DFT results

Compound  System  Method  Remark  Result
reactant complex of the gas-phase ligand exchange Al(CH3CH(CH3)O)(CH3)2 + SiH3N(CH3)2 → Al(N(CH3)2)(CH3)2 + SiH3OCH(CH3)2  total electron spin 0  ωB97X-D3(BJ)  -  length of the Al–O bond that is cleaved in the reaction 1.80 Å; Mayer bond order of the reaction's scissile Al–O bond 0.70; length of the Si–N bond that is cleaved in the reaction 1.86 Å; Mayer bond order of the reaction's scissile Si–N bond 0.78; Al-N bond distance (bond that forms during the reaction) 1.98 Å; Mayer bond order of the Al–N bond formed in the reaction 0.57
gas-phase reaction Al(CH3CH(CH3)O)(CH3)2 + Si(OH)(OSiH3)3 → Al(OSi(OSiH3)3)(CH3)2 + CH3CH(CH3)OH  second reactant: a molecular model of a lone silanol; surface modeled: silica  ωB97X-D3(BJ)  -  first reactant's reacting Al–O bond length 1.70 Å; Mayer bond order of the reacting Al-O bond in the first reactant 1.14; Al partial charge in the first reactant (Hirshfeld scheme) 0.61 e; d(H–O) of the reacting bond in the second reactant 0.96 Å; H–O Mayer bond order in the second reactant (reacting bond) 0.93
product complex of the gas-phase ligand exchange Al(CH3CH(CH3)O)(CH3)2 + Zn(C2H5)2 → Al(C2H5)(CH3)2 + Zn(CH3CH(CH3)O)(C2H5)  total electron spin 0  ωB97X-D3(BJ)  -  length of the Al–O bond that is cleaved in the reaction 1.82 Å; Mayer bond order of the reaction's scissile Al–O bond 0.58; length of the Zn–C bond that is cleaved in the reaction 3.59 Å; Mayer bond order of the reaction's scissile Zn–C bond 0.00; Al-C bond distance (bond that forms during the reaction) 1.97 Å; Mayer bond order of the Al–C bond formed in the reaction 1.02
gaseous Al(OEt)  name: ethoxoaluminium  ωB97X-D3(BJ)  -  Al–O interatomic distance 1.676 Å
the transition state in the aqueous cleavage of the Al-O bond of Al(OH)F(H2O)-OAl(OH)2(H2O) (a cluster model of Al2O3) by OH⁻  3 further explicit waters, etchant at 1 mol/L, hydrolysis; at this point: Al-O breaks  B3LYP-D4/C-PCM  -  Al(central)–O(leaving) bond length 2.667 Å; imaginary-mode frequency ν_i (magnitude) 101 1/cm
third intermediate in the aqueous cleavage of the Al-O bond of Al(OH)2(H2O)-OSi(OH)3 (a cluster model of a silicate of Al) by HF2⁻  3 further explicit waters, etchant at 1 mol/L, a path on which the metal first binds the new group; at this point: with the bond whole and a new group other than water on the metal  B3LYP-D4/C-PCM  -  Al(central)–O(leaving) bond length 2.113 Å
the first intermediate in the aqueous cleavage of the Al-O bond of Al(OH)2(H2O)-OSi(OH)3 (a cluster model of a silicate of Al) by F⁻  3 further explicit waters, etchant at 1 mol/L, a path on which the metal first binds the new group; at this point: with the bond whole and a new group other than water on the metal  B3LYP-D4/C-PCM  -  Al(central)–O(leaving) bond length 1.740 Å; internuclear separation R(Al–F) of the new bond 1.715 Å; new bond–leaving group bond angle 109 degrees
gaseous AlO2⁻  singlet, anion of: aluminium dioxide  ωB97X-D3(BJ)  -  central atom–ligand distance d(Al–O) 1.630 Å; O–Al–O valence angle 180 degrees
transition state in the aqueous cleavage of the Al-O bond of [Al(OH)3-OSi(OH)3]⁻ (a cluster model of a silicate of Al) by OH⁻  3 further explicit waters, etchant at 1 mol/L, hydrolysis; at this point: Al-O breaks  B3LYP-D4/C-PCM  continuum solvation is poor at so high a charge  Al(central)–O(leaving) bond length 2.578 Å; imaginary-mode frequency ν_i (magnitude) 115 1/cm
reactant complex of the gas-phase ligand exchange Cu(acac)2 + AlH3 → CuH(acac) + AlH2(acac)  doublet; acac: acetylacetonate  ωB97X-D3(BJ)  -  Al-O bond distance (bond that forms during the reaction) 1.91 Å; Mayer bond order of the Al–O bond formed in the reaction 0.48